According to MACE-MPA-0 (machine-learned potential), BaRbP (#194) has a Hill-averaged shear modulus GH of 16.90 GPa, a polycrystalline Young's modulus (Hill) of 42.80 GPa, a C11 of 59.46 GPa, a C12 of 34.16 GPa, a C13 of 15.18 GPa and a C33 of 39.98 GPa.

At the DFT-PBEsol level, In8Pd3Ni (#221) shows a Hill-averaged shear modulus GH of 31.98 GPa, a polycrystalline Young's modulus (Hill) of 86.02 GPa, a highest Gamma-point phonon wavenumber of the calculated cell of 183.2 cm^-1, a mixing energy relative to PdIn2 and NiIn2 in the Fm-3m structure of 1.620 meV per atom, a Poisson's ratio (Hill) of 0.345 and a longitudinal sound speed in the polycrystalline material of 3.962 km/s.

According to PET-OMat-S (machine-learned potential), NiMo (#11) has a Hill-averaged shear modulus GH of 81.05 GPa, a polycrystalline Young's modulus (Hill) of 218.1 GPa, a Poisson's ratio (Hill) of 0.345, a longitudinal sound speed in the polycrystalline material of 5.920 km/s, a vt (polycrystal) of 2.877 km/s and a Debye characteristic temperature from elastic data of 408.1 K.

According to SevenNet-0+D3(BJ) (machine-learned potential), ordered Bi2S0.5Se0.5Te2 (#8) has a Hill-averaged shear modulus GH of 11.58 GPa, a polycrystalline Young's modulus (Hill) of 31.67 GPa, a highest Gamma-point phonon wavenumber of the calculated cell of 200.9 cm^-1 and a Poisson's ratio (Hill) of 0.367.

At the DFT-r2SCAN level, GaCoFeTi (#216) shows a Hill-averaged shear modulus GH of 135.6 GPa, a polycrystalline Young's modulus (Hill) of 335.5 GPa, a C11 of 376.9 GPa, a C12 of 130.2 GPa, a C44 of 144.5 GPa and a Poisson's ratio (Hill) of 0.237.

At the MACE-MPA-0 (machine-learned potential) level, TaSc2LiO6 (#14) shows a Hill-averaged shear modulus GH of 58.31 GPa, a polycrystalline Young's modulus (Hill) of 148.1 GPa, a Poisson's ratio (Hill) of 0.270, a longitudinal sound speed in the polycrystalline material of 5.831 km/s, a vt (polycrystal) of 3.275 km/s and a Debye characteristic temperature from elastic data of 481.8 K.

At the PET-OMAD-S (machine-learned potential) level, CaCs2Se2 (#72) shows a Hill-averaged shear modulus GH of 5.48 GPa, a polycrystalline Young's modulus (Hill) of 14.85 GPa, a Poisson's ratio (Hill) of 0.355, a longitudinal sound speed in the polycrystalline material of 2.529 km/s, a vt (polycrystal) of 1.201 km/s and a Debye characteristic temperature from elastic data of 117.1 K.

According to SevenNet-0 (machine-learned potential), NbAsP (#12) has a Hill-averaged shear modulus GH of 42.37 GPa, a polycrystalline Young's modulus (Hill) of 113.7 GPa, a Poisson's ratio (Hill) of 0.342, a longitudinal sound speed in the polycrystalline material of 5.283 km/s, a vt (polycrystal) of 2.590 km/s and a Debye characteristic temperature from elastic data of 334.1 K.

According to rVV10, PtBr3I (#12) has a Hill-averaged shear modulus GH of 12.80 GPa, a polycrystalline Young's modulus (Hill) of 33.47 GPa, a highest Gamma-point phonon wavenumber of the calculated cell of 199.0 cm^-1 and a Poisson's ratio (Hill) of 0.307.

At the PET-OMat-S (machine-learned potential) level, Al6NP5 (Pmm2) shows a Hill-averaged shear modulus GH of 49.81 GPa, a polycrystalline Young's modulus (Hill) of 125.7 GPa, a Poisson's ratio (Hill) of 0.262, a Vickers hardness HV from an empirical formula of 7.522 GPa, a longitudinal sound speed in the polycrystalline material of 7.963 km/s and a vt (polycrystal) of 4.523 km/s.

According to MACE-MPA-0 (machine-learned potential), SnGaInSrO6 (#146) has a Hill-averaged shear modulus GH of 48.39 GPa, a polycrystalline Young's modulus (Hill) of 128.6 GPa, a C11 of 228.8 GPa, a C12 of 116.7 GPa, a C13 of 67.05 GPa and a C33 of 186.3 GPa.

According to PET-OMat-S (machine-learned potential), Pb2Zn3SiP6 (#5) has a Hill-averaged shear modulus GH of 37.23 GPa, a polycrystalline Young's modulus (Hill) of 93.64 GPa, a Poisson's ratio (Hill) of 0.258, a longitudinal sound speed in the polycrystalline material of 4.760 km/s, a vt (polycrystal) of 2.720 km/s and a Debye characteristic temperature from elastic data of 317.9 K.